First-principles data

When KPrPdO3 (C2/m) is calculated with r2SCAN, the electron density of states mass is 2.4 m_e, the effective density of conduction states at 300 K is 9.5e+19 per cm³, the distance to the next conduction band is 0.09 eV, the hole mass is 3.2 m_e, the hole density of states mass is 8.1 m_e and the effective density of valence states at 300 K is 5.8e+20 per cm³.
When BaSr2CoF8 (P2/m) is calculated with r²SCAN+U, the electron density of states mass is 22 m_e, the effective density of conduction states at 300 K is 2.5e+21 per cm³, the distance to the next conduction band of its spin is 0.57 eV, the hole density of states mass is 35 m_e, the effective density of valence states at 300 K is 5.3e+21 per cm³ and the distance to the next valence band of its spin is 0.00 eV.
When GeAs₂Se₄ (R3̄m) is calculated with r²SCAN+rVV10, the electron density of states mass is 0.50 m_e, the effective density of conduction states at 300 K is 8.9e+18 per cm³, the distance to the next conduction band is 0.23 eV, the hole mass is 0.33 m_e, the hole density of states mass is 1.7 m_e and the effective density of valence states at 300 K is 5.7e+19 per cm³.
We ran r²SCAN+rVV10 on Ca₅SrSe₆ (C2/m) and found that its electron density of states mass is 0.99 m_e, its effective density of conduction states at 300 K is 2.5e+19 per cm³, its distance to the next conduction band is 0.61 eV, its hole mass is 0.77 m_e, its hole density of states mass is 1.4 m_e and its effective density of valence states at 300 K is 4.4e+19 per cm³.
When PdY₃O₆ (R3̄) is calculated with r2SCAN, the electron density of states mass is 21 m_e, the effective density of conduction states at 300 K is 2.5e+21 per cm³, the distance to the next conduction band of its spin is 0.00 eV, the hole density of states mass is 23 m_e, the effective density of valence states at 300 K is 2.8e+21 per cm³ and the distance to the next valence band of its spin is 0.00 eV.
We ran r²SCAN+U on MnCaNaO₄ (Cmcm) and found that its electron density of states mass is 11 m_e, its effective density of conduction states at 300 K is 9.7e+20 per cm³, its distance to the next conduction band of its spin is 0.14 eV, its hole mass is 9.9 m_e, its hole density of states mass is 10 m_e and its effective density of valence states at 300 K is 8.2e+20 per cm³.
We ran r2SCAN on CdMgO₂ (R3m) and found that its electron density of states mass is 0.25 m_e, its effective density of conduction states at 300 K is 3.2e+18 per cm³, its hole mass is 2.3 m_e, its hole density of states mass is 5.6 m_e, its effective density of valence states at 300 K is 3.4e+20 per cm³ and its distance to the next valence band is 0.00 eV.
When RbCdRhBr6 (P312) is calculated with r²SCAN+rVV10, the electron density of states mass is 11 m_e, the effective density of conduction states at 300 K is 9.1e+20 per cm³, the distance to the next conduction band is 0.04 eV, the hole mass is 7.4 m_e, the hole density of states mass is 9.9 m_e and the effective density of valence states at 300 K is 7.8e+20 per cm³.
When solongoite (Ca₂B₃O₈H₄Cl) is calculated with r2SCAN, the electron density of states mass is 0.57 m_e, the effective density of conduction states at 300 K is 1.1e+19 per cm³, the distance to the next conduction band is 0.50 eV, the hole mass is 10 m_e, the hole density of states mass is 7.3 m_e and the effective density of valence states at 300 K is 5e+20 per cm³.
When MnLiNa₂Br₆ (P1) is calculated with r²SCAN+U+rVV10, the electron density of states mass is 6.2 m_e, the effective density of conduction states at 300 K is 3.9e+20 per cm³, the distance to the next conduction band of its spin is 4.93 eV, the distance to the conduction bottom of the other spin is 2.96 eV, the hole mass is 2.5 m_e and the hole density of states mass is 2.0 m_e.
When UCa₂Tl₃Te₆ (C2/m) is calculated with r²SCAN+rVV10, the electron density of states mass is 5.3 m_e, the effective density of conduction states at 300 K is 3.1e+20 per cm³, the distance to the next conduction band of its spin is 0.01 eV, the hole mass is 0.72 m_e, the hole density of states mass is 0.82 m_e and the effective density of valence states at 300 K is 1.9e+19 per cm³.
When MnI2 (P-3m1) is calculated with r²SCAN+U+rVV10, the electron density of states mass is 4.0 m_e, the effective density of conduction states at 300 K is 2e+20 per cm³, the distance to the next conduction band of its spin is 0.49 eV, the hole mass is 1.9 m_e, the hole density of states mass is 4.5 m_e and the effective density of valence states at 300 K is 2.4e+20 per cm³.